Calculated properties

[HSE06 ΔSCF on r²SCAN geometries] non-crystalline In–Ga–Zn oxide with [In]:[Ga]:[Zn] = 5:1:6, O atom (neighbours Zn at 1.92 Å (which has 4 O), Zn at 1.96 Å (4 O), Zn at 2.01 Å (4 O), Ga at 2.10 Å (3 O); 3.09 Å from the defect) at an O vacancy holding one H (charge -1; as H on metal; the missing O was bonded to 2 In and 1 Ga; nearest metals Ga at 1.6 Å, In at 1.7 Å, In at 2.4 Å, Zn at 3.3 Å and Zn at 3.7 Å) (remark: not checked against measurements; a learned potential made the glass; it may ionize in a larger cell; metals trap two of the electrons, and in HSE06 such forms are almost never as stable as charge +1; without the cell's charged background, about 0.2 eV higher per unit of positive charge): ΔE_B(O 1s) with respect to the pristine-film O average = 0.11 eV
[LAK ΔSCF on r²SCAN geometries] a-InGaZnO4 (cooling rate 270 K/ps), O atom (neighbours Zn at 1.91 Å (which has 4 O), In at 2.11 Å (5 O), In at 2.15 Å (3 O); 3.48 Å from the defect) at an O vacancy with one H 4.0 Å away (charge -1; as H on metal; the missing O was bonded to 2 In and 1 Ga; the metals nearest to the vacant site are Zn at 1.7 Å, In at 2.0 Å, In at 2.5 Å, Zn at 3.0 Å and Ga at 3.5 Å) (remark: not checked against measurements; a learned potential made the glass; it may ionize in a larger cell; metals trap two of the electrons, and in HSE06 such forms are almost never as stable as charge +1; without the cell's charged background, about 0.2 eV higher per unit of positive charge): ΔE_B(O 1s) with respect to the pristine-film O average = -1.46 eV